Calculated properties

Within optB88-vdW//rev-vdW-DF2, the reaction Co(CO)4(g) + SiH3CH3(g) → CoSi(s) + 4 CO(g) + 3/2 H2(g) + CH3(g) (remark: this method missed its lab check, putting depositions too far uphill) is found to have an electronic energy of reaction of 3.33 eV, a reaction free energy at 200 °C with each gas at 1 bar of 0.27 eV, a reaction free energy at 300 °C with each gas at 1 bar of -0.29 eV and a reaction free energy at 400 °C with each gas at 1 bar of -0.85 eV.

Within transition-state theory on r²SCAN+rVV10, the reaction AlMe3 → C3H8Al* + H* (by C-H scission; AlMe3 = trimethylaluminium) at a full inhibitor layer of butanethiol (bound by BuSH → C4H9S* + ½ H2; 5.7 per nm²) on clean (0001) surface of ruthenium (1.57 nm² supercell, gas pressure 10 Pa) (remark: not checked against measurements; a higher saddle may lie on the way; from a constrained structure, not a true saddle; other bonds change too; the inhibitors move aside, over an unknown barrier; the top may be a constrained point on the way into the layer; with estimated vibrations) is found to have a log10 of net reaction events per site per second at 150 °C, disregarding competing reactions of -27.0, a log10 of net reaction events per site per second at 250 °C, disregarding competing reactions of -22.1 and a log10 of net reaction events per site per second at 350 °C, disregarding competing reactions of -18.7.

Within GGA-PBEsol, NaCl-type MgO with 1 Be substituted for Mg per 16 formula units ((111) film clamped to the lattice of TiN, space group Cm, pseudocubic axes a ≤ b ≤ c) (remark: the same calculation in r2SCAN+rVV10 missed its lab check; r2SCAN+rVV10 missed a lab check of how strain shifts anatase's soft mode) is found to have a soft-mode frequency (E ∥ a) of 372 1/cm, a polar soft-mode frequency ωSM along b of 372 1/cm, a soft-mode frequency ωs in the c direction of 372 1/cm, a proportion of the ionic dielectric response along a arising from the soft phonon of 0.14, a soft-mode dielectric strength normalised to the sum over all polar phonons (E ∥ b) of 0.14 and a fraction of the c-axis ionic permittivity due to the soft mode of 0.14.

Within ωB97M-V/SMD//B3LYP-D4 with 12 explicit outer waters, the aqueous equilibrium [Ru(H2O)6]³⁺ + C6H6NO6³⁻ ⇌ [Ru(C6H6NO6)(H2O)2] + 4 H2O (ligand, in any protonation state: nitrilotriacetate) (remark: this method missed its lab check; the method's mean absolute error on like measurements is 1.8 log units) is found to have a log stability constant (log₁₀ K) at 25 °C of 26.6 and a standard free energy of reaction (ΔG°_r, 25 °C) of -151.9 kJ mol⁻¹.

H2O adsorbed on a full inhibitor layer of hexafluoroacetylacetone (enol) (bound by Hhfac → C5HO2F6* + ½ H2; 2.7 per nm²) on clean (111) surface of copper (1.48 nm² supercell, gas pressure 10 Pa) was studied in transition-state theory on optB88-vdW//r²SCAN+rVV10 (remark: r2SCAN+rVV10 missed its lab check on layers' densities and losses; includes a rearrangement of the surface), where its log10 of the equilibrium fractional coverage by the intact molecule at 250 °C, ignoring reactions equals -8.2.

H2O adsorbed on bare monoclinic ZrO2(001) (coverage 0.93 per nm², intact) was studied in HSE06-D3//r²SCAN+rVV10 (remark: the surface is metastable, as it has a lower form; at best metastable, as a reacted form is lower in r2SCAN+rVV10), where its adsorbate binding energy Eb (more negative = stronger binding) equals -1.43 eV.

The reaction Mo(cht)(CO)3 → Mo(cht)(CO)2* + CO (Mo(cht)(CO)3 = tricarbonyl(cycloheptatriene)molybdenum) at a full inhibitor layer of bis(dimethylamino)dimethylsilane (bound by SiMe2(NMe2)2 + H* → SiC4H12N* + C2H7N; 1.8 per nm²) on amorphous Al2O3 with 7.2 OH per nm² (1.11 nm² cell, gas at 10 Pa) was studied in transition-state theory on ωB97M-V//r²SCAN+rVV10 (remark: not checked against measurements; from a constrained structure, not a true saddle; one patch of a glass that a learned potential made; the constraint may raise the top; the slab has a lower form; with estimated vibrations), where its decadic logarithm of the rate coefficient in s⁻¹ for reaction out of the adsorbed state at 250 °C equals -8.1.

The reaction N-SiH2I* + NH2 → N-SiHI* + NH3 (hydrogen abstraction by a radical; following N-H* + SiH2I2 → N-SiH2I* + HI; the grafted Si is bonded to one NH of the surface) on β-Si3N4(0001) terminated with 6.0 NH2 and 6.0 NH groups per nm² (1.50 nm² supercell) was studied in transition-state theory on HSE06-D3(BJ)//r²SCAN+rVV10 (remark: not checked against measurements), where its base-10 logarithm of the forward reaction rate constant (s⁻¹) from the adsorbed complex at 300 °C equals 10.9 and its base-10 logarithm of the forward reaction rate constant (s⁻¹) from the adsorbed complex at 400 °C equals 11.0.

Within transition-state theory with Eckart tunneling on PW6B95-D3(BJ)//ωB97X-D3(BJ), the gas-phase reaction WCl5 + HOSiH2OSiH2OH → W(OSiH2OSiH2OH)Cl4 + HCl (second reactant: a molecular model of a pair of neighbouring silanols; surface modeled: silica) (remark: not checked against measurements; a proton relay through the neighboring OH wasn't searched, and can be far lower; overstated, as the saddle lies below the reactants; strong spin-orbit coupling is left out) is found to have a log10 rate constant (cm3 molecule-1 s-1, 100 °C, high-P limit) of -13.9, a log10 rate constant (cm3 molecule-1 s-1, 200 °C, high-P limit) of -14.4, a log10 rate constant (cm3 molecule-1 s-1, 300 °C, high-P limit) of -14.6 and a log10 rate constant (cm3 molecule-1 s-1, 400 °C, high-P limit) of -14.8.

Within binary-encounter-Bethe (BEB) theory on Hartree-Fock orbitals with an ωB97M-V threshold, gaseous BH(OEt) (name: ethoxohydridoboron) (remark: not checked against measurements) is found to have a total ionisation cross section σ_ion for 50 eV electrons of 8.18 Å², a total ionisation cross section σ_ion for 70 eV electrons of 8.82 Å², a total ionisation cross section σ_ion for 100 eV electrons of 8.70 Å², a total ionisation cross section σ_ion for 200 eV electrons of 7.02 Å², a total ionisation cross section σ_ion for 500 eV electrons of 4.17 Å² and a total ionisation cross section σ_ion for 1000 eV electrons of 2.54 Å².

Within r²SCAN+rVV10, the reaction H* + H* → H2(g) (recombinative desorption) at the two atoms of one dimer (Si-H and Si-H) on H-covered Si0.25Ge0.75(001), 2×1 reconstructed (2.51 nm² surface cell) (remark: one random arrangement of the alloy) is found to have a transition-state interatomic distance of the H–H bond made in the reaction of 0.96 Å, a transition-state interatomic distance of the Si–H bond broken in the reaction, smaller of two values of 1.69 Å, a TS bond length of the longer of the two Si–H bonds that are cleaved of 2.10 Å and a lower bound on the imaginary frequency of the transition state of 817 1/cm.

Within PBEsol on rescaled r²SCAN geometries, H diffusing interstitially in ZrN (No. 225) (remark: not checked against measurements) is found to have a migration energy for three-dimensional diffusion excluding zero-point energy of 1.16 eV and a ZPE-corrected 3D migration barrier (ZPE from r2SCAN) of 1.18 eV.